| Compound | Symmetry | System | Functional | Remark | Result |
|---|---|---|---|---|---|
| orthorhombic CdMg₃S₂Se₂ | Cmm2 | -0.75% (001) biaxial strain | GGA-PBEsol | - | maximum distance from Se to its first-shell neighbors 2.614 Å; ε⊥ (normal to the (001) plane) 1.080 % |
| monoclinic GaAlSe₃ | C2/m | 1 GPa | GGA-PBE | - | maximum distance from Se to its first-shell neighbors 2.633 Å; relative change in volume ΔV/V0 -1.701 % |
| orthorhombic tin selenide | Cmcm | - | rVV10 | - | maximum distance from Se to its first-shell neighbors 3.071 Å |
| monoclinic HfPtSe₄ | P2/m | +2.4% (100) biaxial strain | PBE+D3(BJ) | - | maximum distance from Se to its first-shell neighbors 2.688 Å; ε⊥ (normal to the (100) plane) -2.542 % |
| orthorhombic BaNiOSe | Cmcm | +1% axial strain in the [100] direction | GGA-PBE | - | maximum distance from Se to its first-shell neighbors 2.361 Å; average transverse strain -0.310 % |
| marcasite-type copper diselenide | - | +1.6% (001) biaxial strain | GGA-PBEsol | - | maximum distance from Se to its first-shell neighbors 2.566 Å; ε⊥ (normal to the (001) plane) -1.712 % |
| orthorhombic FeTeSe | Pmn2₁ | +2% (001) biaxial strain | GGA-PBE | - | maximum distance from Se to its first-shell neighbors 2.801 Å; ε⊥ (normal to the (001) plane) -0.627 % |
| monoclinic ZrPtS₂Se₂ | C2/m | -1% (100) biaxial strain | PBE+D3(BJ) | - | maximum distance from Se to its first-shell neighbors 2.679 Å; ε⊥ (normal to the (100) plane) 0.904 % |
| monoclinic W₂Se₃S | Cm | -3% (100) biaxial strain | PBE+D3(BJ) | - | maximum distance from Se to its first-shell neighbors 2.525 Å; ε⊥ (normal to the (100) plane) 1.716 % |
| orthorhombic phosphorus pentaselenide | Fdd2 | -2.4% (100) biaxial strain | GGA-PBEsol | - | maximum distance from Se to its first-shell neighbors 2.359 Å; ε⊥ (normal to the (100) plane) 1.104 % |
| monoclinic PbMg₅S₃Se₃ | Cm | 8 GPa | r²SCAN | - | maximum distance from Se to its first-shell neighbors 2.710 Å; relative change in volume ΔV/V0 -16.77 % |
| Al4S3Se3 | P2/m | -0.75% uniaxial strain along [100] | PBE+D3(BJ) | - | maximum distance from Se to its first-shell neighbors 2.710 Å; average transverse strain 0.172 % |
| orthorhombic HgGeSe₂ | Pmn2₁ | +1.2% (001) biaxial strain | GGA-PBEsol | - | maximum distance from Se to its first-shell neighbors 3.114 Å; ε⊥ (normal to the (001) plane) -0.487 % |
| orthorhombic Mo₃VSe₈ | Pmm2 | - | r²SCAN+D3(BJ) | - | maximum distance from Se to its first-shell neighbors 2.528 Å |
| monoclinic Ge₂Bi₂SeTe₄ | Cm | +2% (001) biaxial strain | GGA-PBEsol | - | maximum distance from Se to its first-shell neighbors 3.087 Å; ε⊥ (normal to the (001) plane) -0.714 % |
| monoclinic Bi₃SbSe₃Te₃ | Cm | +2% (001) biaxial strain | r²SCAN | - | maximum distance from Se to its first-shell neighbors 3.196 Å; ε⊥ (normal to the (001) plane) -1.204 % |
| Cd4S3Se | C2/m | -1% biaxial strain in the (001) plane | r²SCAN | - | maximum distance from Se to its first-shell neighbors 2.813 Å; ε⊥ (normal to the (001) plane) 0.854 % |
| monoclinic WMo₃S₆Se₂ | Pm | -1% axial strain in the [010] direction | r²SCAN+D3(BJ) | - | maximum distance from Se to its first-shell neighbors 2.531 Å; average transverse strain 0.189 % |
| monoclinic FeTi₂S₂Se₂ | C2/m | 20 GPa | GGA-PBEsol | - | maximum distance from Se to its first-shell neighbors 2.510 Å; relative change in volume ΔV/V0 -12.01 % |
| monoclinic Mo₄SSe₃Te₄ | Pm | -0.8% axial strain in the [010] direction | r²SCAN+rVV10 | - | maximum distance from Se to its first-shell neighbors 2.566 Å; average transverse strain 0.153 % |
| monoclinic BiSbSeTe₂ | Cm | -1.6% axial strain in the [100] direction | r²SCAN+D3(BJ) | - | maximum distance from Se to its first-shell neighbors 3.265 Å; average transverse strain 0.329 % |
| trigonal Ge₃SSeTe | P3m1 | -1.5% (11-20) biaxial strain | GGA-PBE | doubtful | maximum distance from Se to its first-shell neighbors 3.085 Å |
| Sn2SSe3 | C2/m | -2% biaxial strain in the (100) plane | PBE+D3(BJ) | - | maximum distance from Se to its first-shell neighbors 2.709 Å; ε⊥ (normal to the (100) plane) 1.988 % |
| monoclinic Sn₂Ge₂SeTe₃ | Pm | -1.5% axial strain in the [100] direction | rev-vdW-DF2 | - | maximum distance from Se to its first-shell neighbors 2.842 Å; average transverse strain 0.482 % |